formula, symmetry, case, theory, defect formation enthalpy ΔHf [eV]
lanthanum cobalt copper carbide La₂CoCuC, P4/mmm, "neutral cobalt on the carbon site, vs. pure elements, 30 atoms/cell", PET-OMat-S (machine-learned potential), 1.99